Calculated properties

r²SCAN gives the (N<sub>i</sub>–Ti<sub>Hf</sub>) defect complex in monoclinic hafnium oxide (spin magnetic moments of 1 and 0 μB in charge states +2 and +1, respectively) (remark: a lower electronic state was found; the host also self-traps holes; from an extrapolated curve; such barriers missed their lab check, and real ones can be far lower) a classical capture barrier from the configuration-coordinate curves (hole capture at charge +1) of 0.07 eV and a Marcus capture barrier (hole capture at charge +1) of 0.08 eV.